Computed values

* IrSi (Pnma), Li on Ir's site: optB86b-vdW on r²SCAN geometries (remark: not checked against measurements) heat of solution of lithium (references: bulk Li and bulk Ir) 0.34 eV